{"compound": "KTaO₃ (potassium tantalum oxide)", "space_group": "#160", "method": "DFT-PBE", "remark": "doubtful", "mean distance to the nearest neighbour [Å]": 2.149, "mean distance from Ta to its 3 nearest neighbours [Å]": 1.980}
{"compound": "Fe₂B (iron boride)", "space_group": "#140", "system": "(101) surface, 6.3 Å film", "method": "DFT (LDA)", "mean distance to the nearest neighbour [Å]": 2.039, "distance between the film's outermost nuclei [Å]": 5.113, "shortest distance between two atoms [Å]": 1.980}
{"compound": "pyrite-type NiS2", "space_group": "Pa-3", "system": "(001) surface, 11.0 Å film", "method": "DFT-PBEsol", "mean distance to the nearest neighbour [Å]": 2.154, "distance between the film's outermost nuclei [Å]": 9.625, "shortest distance between two atoms [Å]": 2.081}
{"compound": "cubic InP(110) slab", "space_group": "#216", "system": "8.3 Å film", "method": "DFT-PBEsol", "mean distance to the nearest neighbour [Å]": 2.521, "distance between the film's outermost nuclei [Å]": 6.729, "shortest distance between two atoms [Å]": 2.510}
{"compound": "bcc Fe(001) slab", "space_group": "#229", "system": "8.4 Å film", "method": "DFT-PBEsol", "mean distance to the nearest neighbour [Å]": 2.426, "distance between the film's outermost nuclei [Å]": 7.056, "shortest distance between two atoms [Å]": 2.422}
{"compound": "NiAg3", "space_group": "P4/mmm", "system": "(110) surface, 6.0 Å film", "method": "DFT-PBEsol", "mean distance to the nearest neighbour [Å]": 2.611, "distance between the film's outermost nuclei [Å]": 4.204, "shortest distance between two atoms [Å]": 2.499}
{"compound": "Ag-In-Sn compound AgInSn", "space_group": "#8", "system": "(010) surface, 10.6 Å film", "method": "DFT-PBE", "mean distance to the nearest neighbour [Å]": 3.000, "distance between the film's outermost nuclei [Å]": 9.354, "shortest distance between two atoms [Å]": 2.844}
{"compound": "Ni", "space_group": "Fm-3m", "system": "(110) surface, 7.3 Å film", "method": "DFT-PBEsol", "mean distance to the nearest neighbour [Å]": 2.364, "distance between the film's outermost nuclei [Å]": 5.925, "shortest distance between two atoms [Å]": 2.351}
{"compound": "Ge2STe", "space_group": "Cm", "system": "(010) surface, 17.9 Å film", "method": "DFT-PBEsol", "mean distance to the nearest neighbour [Å]": 2.542, "distance between the film's outermost nuclei [Å]": 16.20, "shortest distance between two atoms [Å]": 2.365}
{"compound": "L10 NiPd(110) slab", "system": "7.5 Å film", "method": "DFT-PBEsol", "mean distance to the nearest neighbour [Å]": 2.528, "distance between the film's outermost nuclei [Å]": 5.726, "shortest distance between two atoms [Å]": 2.486}
{"compound": "Mg-Al compound MgAl₇", "space_group": "#166", "system": "(112̄0) surface, 4.3 Å film", "method": "DFT-PBEsol", "mean distance to the nearest neighbour [Å]": 2.816, "distance between the film's outermost nuclei [Å]": 3.270, "shortest distance between two atoms [Å]": 2.770}
{"compound": "Cd₂SSe(112̄0) slab", "space_group": "#160", "system": "4.2 Å film", "method": "DFT-PBEsol", "mean distance to the nearest neighbour [Å]": 2.476, "distance between the film's outermost nuclei [Å]": 2.705, "shortest distance between two atoms [Å]": 2.441}